Calculated properties

CaZn3Ga [I4mm, no. 107] was studied in HSE, where its theoretical bandgap energy equals 0.00 eV.